DFT results

## rhombohedral NiGeO$_{3}$ (space group #148), (11$\bar{2}$0) face, 7.4 Å film
DFT-HSE06 results
electron affinity χ: 4.46 eV